Simulation summary

Compound; Theory; Remark; Standard deviation across samples of the long-range diffusion barrier starting from the lowest-energy site, charge +2 [eV]
oxygen vacancy (V_O) in low-density amorphous InGaZnO4 (ρ = 4.75 g/cm³); hybrid DFT (HSE06); "a learned potential made the glass; not checked against measurements"; 0.13